Computed values

At the HSEsol level, NaMgScTeSe2 (space group R3m) shows a theoretical min. direct gap of 2.25 eV, a calculated density of 4.11 g cm⁻³ and an E_hull (compound itself excluded from the hull) of 36 meV/atom.

According to r2SCAN meta-GGA, antiperovskite Ca3SnO (space group Pm-3m) has a calculated density of 3.79 g cm⁻³, an E_hull (compound itself excluded from the hull) of -60 meV/atom and an atomisation energy per atom of 4.27 eV per atom.

At the r2SCANh level, MgSnVO3F3 (space group P2_1) (remark: the magnetic order is undecided) shows a net magnetic moment μ of 0.22 Bohr magnetons per atom.

At the r2SCAN meta-GGA level, indium gallium nitride (InGa2N3) (space group P6_1) shows a calculated density of 6.48 g cm⁻³, an E_hull (compound itself excluded from the hull) of 29 meV/atom and an atomisation energy per atom of 4.16 eV per atom.

At the r2SCAN+U, with HSE06's ε∞ level, LaGdCuTiO6 (space group P2_1) shows a highest phonon frequency at Γ with the non-analytical term correction of 749 1/cm and a refractive index for light polarised along the slowest principal axis of 2.25.

At the r2SCAN+U level, CuCo2O4 (space group I41/amd) shows a theoretical energy gap of 1.30 eV. When CuCo2O4 (spinel, Fd-3m) is measured, the optical gap is 1.38 eV (powder, direct transition, 32 nm crystallites, diffuse reflectance).

According to G0W0 with the Wannier-Mott model (from r2SCAN), MgZnAl2Sb2Te2 (space group P2_1) (remark: with the binding by the Wannier-Mott model) has a theoretical G0W0+BSE optical gap of 2.46 eV and a lowest zero-momentum exciton energy EX (G0W0/BSE) of 2.46 eV.

At the r2SCAN meta-GGA level, PtAsP (space group P2_13) shows a mean atomic volume of 16.8 Å3/atom.

According to r2SCAN meta-GGA, the (010) surface of La2RuIrO7 (space group Imma) has a surface energy per unit area of 1.14 J/m2.

At the r2SCAN+DMFT at 600 K with no U on the anions, paramagnetic, from the conductivity under 0.5 eV level, magnesium molybdenum oxide (MgMo2O4) (space group Fd-3m) (double counting: following, bands: r2scan, kelvin: 600, wavelength: 633) (remark: as a metal, which may be false) shows a DMFT plasma frequency from the optical conductivity below 0.5 eV of 3.47 eV.

At the HSE06, with r2SCAN's spin-orbit correction level, LuYInSbO7 (space group Imma) (wavelength: 248, thickness: 2000, diameter: 50, bias: 3, gap: HSE06, bands: semilocal) shows a theoretical band gap energy Eg of the photodiode material of 3.92 eV.

According to r2SCAN meta-GGA, Li3MgHf8Zr4N16 (space group I4/mmm) has a formation enthalpy of -1.79 eV per atom.

At the AMSET without the carriers' screening of phonons (r2SCAN's bands fitted to HSE06's, with spin-orbit coupling) level, indium aluminum antimonide (InAlSb2) (space group I-42d) (temperature: 300, bands: hse06, carriers: electrons, doping: 19) shows a polar optical phonon (POP) fraction of intrinsic electron scattering at 300 K of 90 %, a polar optical phonon scattering rate of electrons in the pure crystal at 300 K of 4.3 per ps and an AMSET thermopower at n = 10¹⁹ cm⁻³ and T = 300 K of -141 uV/K.

According to r2SCAN+U, CrHfSbO6 (space group Pnc2) has a bulk elastic modulus of 210 GPa.

According to r2SCAN meta-GGA, the (101) face of scandium hafnium tantalum nitride (Sc8Hf3TaN12) (space group C2/m) has a workfunction of 1.94 eV.

At the Boltzmann equation in r2SCAN level, ThNiSn intermetallic (space group P6_3mc) shows a relative coherence contribution to the lattice thermal conductivity at 300 K (BTE, r2SCAN) of 14.82 %, a lattice thermal conductivity anisotropy ratio κ_max/κ_min at 300 K (BTE, r2SCAN) of 1.08, a κ_lat along the lowest-conductivity axis (T = 300 K, BTE, r²SCAN) of 2.24 W/m·K, a mean phonon Γ/ω at 300 K (r2SCAN BTE) of 1.38 % and a r²SCAN-calculated mean κph at 300 K of 2.35 W/m·K.